Computed values

With DFT (PBEsol), we obtain for the (110) facet of cubic RhAsS (P2$_1$3, No. 198) (slab thickness = 8.1 Å) a surface energy of 1.72 J/m².